Relaxed structures from a DFT study of these cases:
- HfCl4 adsorbed on a full inhibitor layer of imidazole (bound by imidazole + OH* → C3H3N2* + H2O; 3.3 per nm²) on amorphous HfO2 with 6.7 OH per nm²
- the reaction HfCl4 → HfCl3* + Cl* at a full inhibitor layer of imidazole (bound by imidazole + OH* → C3H3N2* + H2O; 3.3 per nm²) on amorphous HfO2 with 6.7 OH per nm²
- the reaction O-H* + HfCl4 → O-HfCl3* + HCl at a full inhibitor layer of imidazole (bound by imidazole + OH* → C3H3N2* + H2O; 3.3 per nm²) on amorphous HfO2 with 6.7 OH per nm²
- the reaction [C3H3N2]H* + HfCl4 → [C3H3N2]HfCl3* + HCl at a full inhibitor layer of imidazole (bound by imidazole + OH* → C3H3N2* + H2O; 3.3 per nm²) on amorphous HfO2 with 6.7 OH per nm²
- HfCl4 adsorbed on a full inhibitor layer of imidazole (bound by imidazole + OH* → C3H3N2* + H2O; 3.3 per nm²), less one molecule per cell, on amorphous HfO2 with 6.7 OH per nm²
- the reaction HfCl4 → HfCl3* + Cl* at a full inhibitor layer of imidazole (bound by imidazole + OH* → C3H3N2* + H2O; 3.3 per nm²), less one molecule per cell, on amorphous HfO2 with 6.7 OH per nm²
- the reaction O-H* + HfCl4 → O-HfCl3* + HCl at a full inhibitor layer of imidazole (bound by imidazole + OH* → C3H3N2* + H2O; 3.3 per nm²), less one molecule per cell, on amorphous HfO2 with 6.7 OH per nm²
- the reaction [C3H3N2]* + HfCl4 → Cl* + [C3H3N2]HfCl3* at a full inhibitor layer of imidazole (bound by imidazole + OH* → C3H3N2* + H2O; 3.3 per nm²), less one molecule per cell, on amorphous HfO2 with 6.7 OH per nm²

They can include metastable forms and reference structures, such as a clean host or a free molecule. Learned potentials proposed many of the starting structures, and made any amorphous part.

A slab (C9H20Hf28N6O60), relaxed in r2SCAN+rVV10 with the first 49 atoms held:
123
Lattice="11.0452 0 0 -0.3012 10.8186 0 0 0 30" pbc="T T F"
H 3.936 6.808 6
O 4.147 7.473 6.655
H 0.503 1.544 7.021
H 2.618 3.776 7.005
O 1.034 0.885 7.479
O 1.971 3.436 7.627
H 6.892 8.544 7.691
O 1.544 9.102 7.87
O 9.528 8.735 8.066
Hf 3.057 7.979 8.209
H 4.377 10.627 8.22
O 2.018 6.307 8.3
O 4.565 9.685 8.312
O 6.901 8.257 8.61
Hf -0.088 9.996 8.559
O 10.165 4.413 8.75
Hf 2.333 1.742 8.914
O 4.261 1.958 8.916
Hf 1.026 4.792 8.981
H 6.879 6.044 8.958
O 9.872 0.572 9.287
O 6.962 5.309 9.578
O 7.571 2.533 9.751
Hf 8.725 8.243 9.782
O 1.72 0.124 9.932
Hf 5.617 9.168 10.042
O 1.548 3.061 10.13
Hf 8.717 4.309 10.109
O 3.958 7.954 10.117
Hf 5.618 2.347 10.356
O 9.403 6.454 10.389
O 10.53 9.066 10.431
O 5.564 0.263 10.567
Hf 8.797 1.012 10.78
O 7.66 9.826 10.836
O 0.983 5.385 10.872
O 5.046 4.194 10.951
O 6.887 7.56 10.973
O 9.74 2.813 11.216
Hf 6.206 5.764 11.69
O 1.466 8.172 11.661
Hf 0.733 10.249 11.7
Hf -0.152 6.857 11.828
Hf 0.517 3.438 11.92
O 7.726 4.499 11.956
O 4.279 2.079 12.061
O 6.846 1.814 12.203
Hf 3.387 7.977 12.179
O 5.192 9.052 12.168
O 9.929 0.167 12.277
O 0.969 1.462 12.336
O 4.186 6.125 12.326
O 10.28 5.026 12.565
O 2.789 10.19 12.571
Hf 5.154 0.307 12.656
Hf 4.046 4.013 12.827
O 9.401 8.102 12.809
Hf 7.383 8.69 12.758
O 2.09 3.858 13.114
O 6.779 6.864 13.456
O 6.69 10.446 13.524
Hf 7.488 3.135 13.575
O 5.818 4.316 13.642
O 0.437 9.903 13.716
O 0.417 6.848 13.882
Hf 10.762 1.05 13.979
O -0.071 3.139 14.182
O 8.849 1.737 14.32
O 3.046 8.124 14.254
Hf 10.3 5.153 14.543
O 4.44 0.069 14.594
Hf 2.228 10.06 14.739
O 8.325 4.717 14.798
O 3.252 5.197 14.848
Hf 10.183 8.591 14.756
H 5.785 5.023 14.933
O 7.904 8.707 14.905
O 6.499 1.894 14.956
O 1.564 1.208 15.06
O 3.896 2.861 15.078
Hf 1.862 3.277 15.082
Hf 7.898 0.141 15.18
Hf 7.553 6.599 15.332
Hf 2.006 6.789 15.436
O 9.607 10.504 15.374
O 9.558 6.803 15.579
O 0.805 5.011 15.783
O 0.986 8.616 15.821
O 5.867 5.484 15.863
Hf 4.925 1.418 16.023
Hf 4.093 4.791 16.688
O 6.593 0.202 16.795
H 4.22 9.018 16.915
N 3.011 10.782 16.968
O 3.018 6.385 17.093
O 2.381 3.562 17.16
O 5.01 2.909 17.515
H 1.691 4.151 17.495
N 7.538 7.239 17.465
H 5.47 7.739 17.464
C 3.493 9.588 17.473
H 6.321 10.366 17.556
H 1.843 1.284 17.823
C 6.467 8 17.786
C 2.402 0.372 17.939
H 9.61 7.506 17.989
C 8.601 7.875 18.081
H 4.864 2.778 18.455
N 6.752 9.064 18.529
N 2.982 9.237 18.63
C 8.111 8.979 18.727
H 6.841 4.399 18.756
N 4.947 5.391 18.771
C 2.107 10.252 18.932
C 6.164 5.105 19.207
H 8.645 9.717 19.306
H 3.51 6.865 19.385
C 4.45 6.382 19.595
H 1.527 10.238 19.843
N 6.459 5.86 20.278
C 5.386 6.682 20.536
H 7.353 5.891 20.737
H 5.404 7.42 21.317

A slab (C9Cl4H20Hf29N6O60), relaxed in r2SCAN+rVV10 with the first 49 atoms held:
128
Lattice="11.0452 0 0 -0.3012 10.8186 0 0 0 30" pbc="T T F"
H 3.936 6.808 6
O 4.147 7.473 6.655
H 0.503 1.544 7.021
H 2.618 3.776 7.005
O 1.034 0.885 7.479
O 1.971 3.436 7.627
H 6.892 8.544 7.691
O 1.544 9.102 7.87
O 9.528 8.735 8.066
Hf 3.057 7.979 8.209
H 4.377 10.627 8.22
O 2.018 6.307 8.3
O 4.565 9.685 8.312
O 6.901 8.257 8.61
Hf -0.088 9.996 8.559
O 10.165 4.413 8.75
Hf 2.333 1.742 8.914
O 4.261 1.958 8.916
Hf 1.026 4.792 8.981
H 6.879 6.044 8.958
O 9.872 0.572 9.287
O 6.962 5.309 9.578
O 7.571 2.533 9.751
Hf 8.725 8.243 9.782
O 1.72 0.124 9.932
Hf 5.617 9.168 10.042
O 1.548 3.061 10.13
Hf 8.717 4.309 10.109
O 3.958 7.954 10.117
Hf 5.618 2.347 10.356
O 9.403 6.454 10.389
O 10.53 9.066 10.431
O 5.564 0.263 10.567
Hf 8.797 1.012 10.78
O 7.66 9.826 10.836
O 0.983 5.385 10.872
O 5.046 4.194 10.951
O 6.887 7.56 10.973
O 9.74 2.813 11.216
Hf 6.206 5.764 11.69
O 1.466 8.172 11.661
Hf 0.733 10.249 11.7
Hf -0.152 6.857 11.828
Hf 0.517 3.438 11.92
O 7.726 4.499 11.956
O 4.279 2.079 12.061
O 6.846 1.814 12.203
Hf 3.387 7.977 12.179
O 5.192 9.052 12.168
O 9.984 0.18 12.261
O 1.029 1.475 12.373
O 4.162 6.155 12.361
O 10.273 5.034 12.617
O 2.778 10.21 12.612
Hf 5.212 0.363 12.707
Hf 7.386 8.707 12.746
Hf 4.041 3.952 12.804
O 9.408 8.097 12.795
O 2.051 4.126 13.14
O 6.76 6.898 13.448
O 6.692 10.459 13.53
Hf 7.442 3.201 13.581
O 5.799 4.41 13.58
O 0.435 9.826 13.746
O 0.387 6.848 13.931
Hf 10.765 1.035 14.007
O -0.037 3.102 14.165
O 8.847 1.764 14.327
O 2.974 8.105 14.262
O 3.809 2.739 14.51
Hf 10.24 5.115 14.605
Hf 2.27 10.096 14.63
O 4.403 0.112 14.685
O 6.418 1.926 14.778
Hf 10.108 8.566 14.78
O 7.919 8.736 14.831
O 8.245 4.689 14.913
Hf 1.918 3.265 15.036
O 1.589 1.127 15.104
Hf 7.88 0.207 15.193
H 5.264 5.527 15.185
O 3.284 5.113 15.336
Hf 1.967 6.68 15.334
Hf 7.431 6.666 15.337
O 9.594 10.506 15.36
O 9.457 6.796 15.566
O 0.81 4.923 15.762
Hf 4.834 1.751 15.946
O 5.61 5.915 16.019
O 0.901 8.375 16.09
H 3.726 9.393 16.495
O 6.587 0.547 16.734
H 6.321 3.78 16.732
O 2.985 3.028 16.894
O 5.455 3.458 17.006
N 7.18 7.731 17.248
Hf 3.976 5.013 17.284
O 2.715 6.755 17.278
H 5.07 7.998 17.335
C 3.385 9.975 17.345
N 3.988 0.45 17.515
H 6.143 10.745 17.5
H 2.571 2.749 17.725
C 6.04 8.339 17.654
H 9.211 8.16 17.762
C 8.183 8.445 17.864
H 7.392 4.704 18.181
Hf 1.285 7.914 18.286
Cl 10.657 6.156 18.42
N 2.927 9.406 18.465
N 6.234 9.364 18.476
C 7.603 9.425 18.624
Cl -0.102 9.858 18.626
C 3.719 0.719 18.832
C 6.849 5.328 18.869
N 5.552 5.605 18.852
H 3.876 1.696 19.262
H 8.076 10.162 19.252
Cl 2.849 4.382 19.367
C 2.955 10.388 19.413
N 7.449 5.945 19.893
C 5.326 6.446 19.925
H 8.449 5.959 20.042
H 4.341 6.821 20.152
H 2.609 10.204 20.415
C 6.502 6.671 20.571
Cl 1.796 7.538 20.588
H 6.744 7.277 21.426

A slab (C9Cl4H20Hf29N6O60), relaxed in r2SCAN+rVV10 with the first 49 atoms held:
128
Lattice="11.0452 0 0 -0.3012 10.8186 0 0 0 30" pbc="T T F"
H 3.936 6.808 6
O 4.147 7.473 6.655
H 0.503 1.544 7.021
H 2.618 3.776 7.005
O 1.034 0.885 7.479
O 1.971 3.436 7.627
H 6.892 8.544 7.691
O 1.544 9.102 7.87
O 9.528 8.735 8.066
Hf 3.057 7.979 8.209
H 4.377 10.627 8.22
O 2.018 6.307 8.3
O 4.565 9.685 8.312
O 6.901 8.257 8.61
Hf -0.088 9.996 8.559
O 10.165 4.413 8.75
Hf 2.333 1.742 8.914
O 4.261 1.958 8.916
Hf 1.026 4.792 8.981
H 6.879 6.044 8.958
O 9.872 0.572 9.287
O 6.962 5.309 9.578
O 7.571 2.533 9.751
Hf 8.725 8.243 9.782
O 1.72 0.124 9.932
Hf 5.617 9.168 10.042
O 1.548 3.061 10.13
Hf 8.717 4.309 10.109
O 3.958 7.954 10.117
Hf 5.618 2.347 10.356
O 9.403 6.454 10.389
O 10.53 9.066 10.431
O 5.564 0.263 10.567
Hf 8.797 1.012 10.78
O 7.66 9.826 10.836
O 0.983 5.385 10.872
O 5.046 4.194 10.951
O 6.887 7.56 10.973
O 9.74 2.813 11.216
Hf 6.206 5.764 11.69
O 1.466 8.172 11.661
Hf 0.733 10.249 11.7
Hf -0.152 6.857 11.828
Hf 0.517 3.438 11.92
O 7.726 4.499 11.956
O 4.279 2.079 12.061
O 6.846 1.814 12.203
Hf 3.387 7.977 12.179
O 5.192 9.052 12.168
O 9.986 0.177 12.259
O 1.028 1.477 12.371
O 4.163 6.155 12.358
O 10.274 5.034 12.615
O 2.782 10.207 12.614
Hf 5.199 0.355 12.704
Hf 7.383 8.713 12.744
Hf 4.042 3.953 12.804
O 9.408 8.098 12.788
O 2.053 4.129 13.14
O 6.757 6.902 13.448
O 6.682 10.461 13.533
Hf 7.444 3.199 13.584
O 5.799 4.411 13.583
O 0.439 9.828 13.743
O 0.387 6.85 13.931
Hf 10.767 1.037 14.006
O -0.036 3.103 14.165
O 8.849 1.762 14.32
O 2.979 8.101 14.26
O 3.812 2.743 14.514
Hf 10.241 5.119 14.604
Hf 2.265 10.088 14.646
O 4.399 0.113 14.687
O 6.43 1.936 14.804
Hf 10.106 8.567 14.769
O 7.927 8.742 14.817
O 8.25 4.692 14.905
Hf 1.917 3.266 15.036
O 1.589 1.126 15.104
Hf 7.882 0.203 15.192
H 5.311 5.457 15.205
O 3.288 5.115 15.344
Hf 1.97 6.68 15.335
Hf 7.428 6.667 15.331
O 9.598 10.507 15.357
O 9.453 6.801 15.561
O 0.81 4.925 15.763
Hf 4.833 1.75 15.946
O 5.633 5.874 16.037
O 0.915 8.392 16.078
H 3.731 9.389 16.498
O 6.585 0.521 16.734
O 2.972 3.028 16.892
H 6.335 3.703 16.905
O 5.431 3.423 17.073
N 7.165 7.775 17.216
Hf 3.968 5.008 17.293
O 2.703 6.754 17.281
C 3.379 9.976 17.341
H 5.05 7.968 17.39
N 3.989 0.449 17.514
H 6.144 10.731 17.503
H 2.558 2.745 17.721
C 6.022 8.329 17.685
H 9.2 8.253 17.678
C 8.167 8.501 17.821
H 7.414 4.911 18.114
Hf 1.273 7.921 18.283
Cl 10.617 6.189 18.41
N 6.213 9.33 18.538
N 2.917 9.409 18.462
C 7.583 9.429 18.64
Cl -0.107 9.872 18.62
C 3.721 0.719 18.83
C 6.838 5.434 18.858
N 5.525 5.623 18.876
H 3.886 1.695 19.26
H 8.056 10.157 19.28
Cl 2.812 4.376 19.361
C 2.949 10.39 19.41
N 7.414 6.019 19.913
C 5.262 6.372 20.008
H 8.414 6.082 20.05
H 4.26 6.668 20.27
H 2.604 10.207 20.412
Cl 1.767 7.546 20.588
C 6.432 6.631 20.653
H 6.649 7.192 21.544

A slab (C9H20Hf28N6O60), relaxed in r2SCAN+rVV10 with the first 49 atoms held:
123
Lattice="11.0452 0 0 -0.3012 10.8186 0 0 0 30" pbc="T T F"
H 3.936 6.808 6
O 4.147 7.473 6.655
H 0.503 1.544 7.021
H 2.618 3.776 7.005
O 1.034 0.885 7.479
O 1.971 3.436 7.627
H 6.892 8.544 7.691
O 1.544 9.102 7.87
O 9.528 8.735 8.066
Hf 3.057 7.979 8.209
H 4.377 10.627 8.22
O 2.018 6.307 8.3
O 4.565 9.685 8.312
O 6.901 8.257 8.61
Hf -0.088 9.996 8.559
O 10.165 4.413 8.75
Hf 2.333 1.742 8.914
O 4.261 1.958 8.916
Hf 1.026 4.792 8.981
H 6.879 6.044 8.958
O 9.872 0.572 9.287
O 6.962 5.309 9.578
O 7.571 2.533 9.751
Hf 8.725 8.243 9.782
O 1.72 0.124 9.932
Hf 5.617 9.168 10.042
O 1.548 3.061 10.13
Hf 8.717 4.309 10.109
O 3.958 7.954 10.117
Hf 5.618 2.347 10.356
O 9.403 6.454 10.389
O 10.53 9.066 10.431
O 5.564 0.263 10.567
Hf 8.797 1.012 10.78
O 7.66 9.826 10.836
O 0.983 5.385 10.872
O 5.046 4.194 10.951
O 6.887 7.56 10.973
O 9.74 2.813 11.216
Hf 6.206 5.764 11.69
O 1.466 8.172 11.661
Hf 0.733 10.249 11.7
Hf -0.152 6.857 11.828
Hf 0.517 3.438 11.92
O 7.726 4.499 11.956
O 4.279 2.079 12.061
O 6.846 1.814 12.203
Hf 3.387 7.977 12.179
O 5.192 9.052 12.168
O 9.942 0.182 12.277
O 0.986 1.479 12.356
O 4.186 6.14 12.353
O 10.287 5.033 12.6
O 2.786 10.208 12.598
Hf 5.143 0.314 12.687
Hf 4.048 3.957 12.83
O 9.411 8.111 12.816
Hf 7.384 8.699 12.754
O 2.065 4.019 13.104
O 6.807 6.874 13.443
O 6.684 10.45 13.531
Hf 7.465 3.158 13.574
O 5.819 4.378 13.638
O 0.43 9.906 13.721
O 0.429 6.849 13.899
Hf 10.752 1.056 13.994
O -0.039 3.139 14.201
O 3.036 8.115 14.241
O 8.833 1.768 14.344
O 3.85 2.694 14.607
Hf 10.341 5.153 14.585
O 4.45 0.034 14.658
Hf 2.229 10.082 14.745
O 8.348 4.724 14.821
Hf 10.168 8.611 14.76
O 6.434 1.912 14.903
H 5.721 5.133 14.922
O 7.917 8.71 14.902
Hf 1.908 3.292 15.032
O 3.269 5.088 15.044
O 1.557 1.192 15.07
Hf 7.843 0.192 15.191
Hf 7.582 6.623 15.314
Hf 2.011 6.84 15.427
O 9.577 10.524 15.38
O 9.59 6.82 15.611
O 0.87 4.986 15.838
O 5.825 5.631 15.832
O 1.002 8.63 15.837
Hf 4.782 1.587 15.969
O 6.511 0.342 16.779
Hf 4.143 5.013 16.825
O 2.927 3.178 16.949
O 3.2 6.731 17.008
N 3.201 0.063 17.07
H 6.39 3.392 17.101
H 5.437 7.877 17.127
O 5.442 3.248 17.189
N 7.445 7.237 17.435
H 4.358 9.366 17.441
H 1.367 1.121 17.501
H 6.234 10.501 17.531
C 6.389 8.063 17.61
C 2.092 0.406 17.848
H 2.617 2.968 17.836
C 3.47 9.86 17.787
H 9.438 7.373 18.225
C 8.45 7.804 18.192
N 6.633 9.099 18.404
C 7.945 8.93 18.786
N 2.846 9.559 18.909
C 1.776 10.423 18.95
N 3.759 4.998 19.179
H 1.906 6.063 19.231
C 2.961 6.029 19.449
H 5.893 4.793 19.451
C 5.037 5.445 19.515
H 8.432 9.627 19.452
H 3.284 8.071 19.818
H 1.061 10.399 19.758
N 3.635 7.082 19.929
C 4.961 6.733 19.965
H 5.721 7.422 20.29

A slab (C9Cl4H20Hf29N6O60), relaxed in r2SCAN+rVV10 with the first 49 atoms held:
128
Lattice="11.0452 0 0 -0.3012 10.8186 0 0 0 30" pbc="T T F"
H 3.936 6.808 6
O 4.147 7.473 6.655
H 0.503 1.544 7.021
H 2.618 3.776 7.005
O 1.034 0.885 7.479
O 1.971 3.436 7.627
H 6.892 8.544 7.691
O 1.544 9.102 7.87
O 9.528 8.735 8.066
Hf 3.057 7.979 8.209
H 4.377 10.627 8.22
O 2.018 6.307 8.3
O 4.565 9.685 8.312
O 6.901 8.257 8.61
Hf -0.088 9.996 8.559
O 10.165 4.413 8.75
Hf 2.333 1.742 8.914
O 4.261 1.958 8.916
Hf 1.026 4.792 8.981
H 6.879 6.044 8.958
O 9.872 0.572 9.287
O 6.962 5.309 9.578
O 7.571 2.533 9.751
Hf 8.725 8.243 9.782
O 1.72 0.124 9.932
Hf 5.617 9.168 10.042
O 1.548 3.061 10.13
Hf 8.717 4.309 10.109
O 3.958 7.954 10.117
Hf 5.618 2.347 10.356
O 9.403 6.454 10.389
O 10.53 9.066 10.431
O 5.564 0.263 10.567
Hf 8.797 1.012 10.78
O 7.66 9.826 10.836
O 0.983 5.385 10.872
O 5.046 4.194 10.951
O 6.887 7.56 10.973
O 9.74 2.813 11.216
Hf 6.206 5.764 11.69
O 1.466 8.172 11.661
Hf 0.733 10.249 11.7
Hf -0.152 6.857 11.828
Hf 0.517 3.438 11.92
O 7.726 4.499 11.956
O 4.279 2.079 12.061
O 6.846 1.814 12.203
Hf 3.387 7.977 12.179
O 5.192 9.052 12.168
O 9.948 0.181 12.273
O 4.182 6.149 12.345
O 0.99 1.481 12.35
O 10.29 5.034 12.607
O 2.798 10.209 12.591
Hf 5.113 0.302 12.662
Hf 4.053 3.957 12.814
O 9.408 8.114 12.811
Hf 7.376 8.708 12.757
O 2.068 4.032 13.115
O 6.8 6.884 13.443
O 6.658 10.464 13.543
Hf 7.451 3.171 13.58
O 5.818 4.404 13.59
O 0.429 9.913 13.725
O 0.427 6.839 13.909
Hf 10.757 1.068 13.988
O -0.021 3.139 14.197
O 8.829 1.77 14.309
O 3.019 8.123 14.256
O 3.894 2.71 14.557
Hf 10.338 5.134 14.595
O 4.435 0.069 14.666
O 8.341 4.729 14.806
Hf 10.15 8.608 14.758
Hf 2.198 10.08 14.785
H 5.595 5.207 14.909
O 7.914 8.71 14.903
O 6.452 2.029 15.033
Hf 1.96 3.305 15.024
O 1.571 1.212 15.063
O 3.269 5.154 15.086
Hf 7.866 0.187 15.182
Hf 7.559 6.598 15.307
Hf 1.966 6.845 15.419
O 9.582 10.529 15.376
O 9.571 6.811 15.598
O 0.879 4.958 15.845
O 5.756 5.64 15.814
O 0.962 8.632 15.835
Hf 4.786 1.539 15.951
O 6.476 0.196 16.673
O 3.262 3.086 16.862
Hf 4.059 5.174 16.942
N 2.775 10.772 16.995
O 3.062 6.788 17.117
H 5.443 7.907 17.134
H 1.293 1.083 17.444
N 7.416 7.154 17.468
H 4.37 9.439 17.495
H 6.239 10.43 17.482
C 6.397 8.044 17.627
H 2.949 2.827 17.745
C 2.105 0.497 17.839
C 3.54 10.02 17.849
H 6.439 5.703 18.131
C 8.445 7.687 18.228
H 9.401 7.195 18.298
O 5.608 5.242 18.371
N 6.692 9.074 18.399
Cl 5.48 2.177 18.658
C 7.993 8.848 18.792
C 2.365 0.08 19.111
N 3.167 10.079 19.111
Cl 2.972 4.511 19.354
H 3.753 7.088 19.424
H 8.506 9.527 19.455
H 1.835 0.315 20.021
Hf 5.397 4.229 20.176
C 4.366 7.233 20.298
H 4.073 9.256 20.432
Cl 7.702 4.345 20.587
N 5.073 6.297 20.941
N 4.514 8.418 20.878
C 5.36 8.27 21.949
C 5.701 6.95 21.988
Cl 4.658 3.113 22.117
H 5.643 9.095 22.577
H 6.347 6.426 22.67

A slab (C6ClH17Hf28N4O60), relaxed in r2SCAN+rVV10 with the first 49 atoms held:
116
Lattice="11.0452 0 0 -0.3012 10.8186 0 0 0 30" pbc="T T F"
H 3.936 6.808 6
O 4.147 7.473 6.655
H 0.503 1.544 7.021
H 2.618 3.776 7.005
O 1.034 0.885 7.479
O 1.971 3.436 7.627
H 6.892 8.544 7.691
O 1.544 9.102 7.87
O 9.528 8.735 8.066
Hf 3.057 7.979 8.209
H 4.377 10.627 8.22
O 2.018 6.307 8.3
O 4.565 9.685 8.312
O 6.901 8.257 8.61
Hf -0.088 9.996 8.559
O 10.165 4.413 8.75
Hf 2.333 1.742 8.914
O 4.261 1.958 8.916
Hf 1.026 4.792 8.981
H 6.879 6.044 8.958
O 9.872 0.572 9.287
O 6.962 5.309 9.578
O 7.571 2.533 9.751
Hf 8.725 8.243 9.782
O 1.72 0.124 9.932
Hf 5.617 9.168 10.042
O 1.548 3.061 10.13
Hf 8.717 4.309 10.109
O 3.958 7.954 10.117
Hf 5.618 2.347 10.356
O 9.403 6.454 10.389
O 10.53 9.066 10.431
O 5.564 0.263 10.567
Hf 8.797 1.012 10.78
O 7.66 9.826 10.836
O 0.983 5.385 10.872
O 5.046 4.194 10.951
O 6.887 7.56 10.973
O 9.74 2.813 11.216
Hf 6.206 5.764 11.69
O 1.466 8.172 11.661
Hf 0.733 10.249 11.7
Hf -0.152 6.857 11.828
Hf 0.517 3.438 11.92
O 7.726 4.499 11.956
O 4.279 2.079 12.061
O 6.846 1.814 12.203
Hf 3.387 7.977 12.179
O 5.192 9.052 12.168
O 9.955 0.198 12.272
O 1.01 1.482 12.373
O 4.188 6.141 12.352
O 10.285 5.027 12.603
O 2.783 10.198 12.591
Hf 5.17 0.33 12.701
Hf 4.049 3.959 12.837
O 9.407 8.109 12.805
Hf 7.384 8.694 12.75
O 2.064 4.035 13.123
O 6.803 6.877 13.451
O 6.683 10.444 13.528
Hf 7.477 3.18 13.568
O 5.819 4.376 13.637
O 0.41 9.898 13.692
O 0.405 6.854 13.904
Hf 10.778 1.064 14.007
O -0.021 3.136 14.217
O 3.035 8.096 14.236
O 8.86 1.774 14.325
O 3.846 2.729 14.633
Hf 10.313 5.148 14.591
O 4.398 0.066 14.7
Hf 2.209 10.054 14.651
O 6.471 1.888 14.846
O 8.323 4.73 14.845
Hf 10.166 8.601 14.758
O 7.921 8.725 14.889
H 5.636 5.224 15.009
O 1.592 1.152 15.13
Hf 1.922 3.309 15.069
O 3.253 5.133 15.115
Hf 7.892 0.183 15.173
Hf 7.558 6.652 15.339
Hf 1.985 6.8 15.425
O 9.606 10.52 15.373
O 9.571 6.824 15.62
O 0.835 4.995 15.834
O 1.002 8.656 15.81
O 5.769 5.729 15.881
Hf 4.882 1.658 15.96
H 3.997 9.275 16.493
O 6.607 0.368 16.76
O 2.865 3.29 17.018
Hf 4.117 5.084 16.969
O 5.455 3.312 17.115
O 3.047 6.767 17.107
H 6.395 3.499 17.196
H 5.287 7.771 17.334
C 3.539 9.79 17.325
N 7.383 7.365 17.421
N 3.861 0.292 17.521
H 6.228 10.536 17.507
C 6.254 8.055 17.724
H 2.438 3.15 17.869
H 9.408 7.719 18.052
C 8.381 8.044 18.096
H 2.901 8.138 18.36
N 3.016 9.159 18.378
N 6.447 9.105 18.513
C 3.328 0.49 18.773
C 7.801 9.091 18.761
H 3.263 1.47 19.216
C 2.686 10.096 19.311
Cl 4.135 5.037 19.41
H 8.26 9.829 19.4
H 2.255 9.835 20.261

A molecule (C3Cl3H3HfN2), relaxed in r2SCAN+rVV10:
12
C3Cl3H3HfN2
C -0.061 2.108 0.638
C 0.543 0.897 0.795
N -0.079 0.018 -0.092
C -1.037 0.796 -0.731
N -1.048 2.032 -0.32
H 0.151 3.03 1.155
H 1.343 0.577 1.444
H -1.688 0.38 -1.485
Hf 0.356 -1.964 -0.302
Cl -1.084 -2.764 -1.91
Cl 2.563 -2.148 -0.941
Cl 0.041 -2.963 1.751
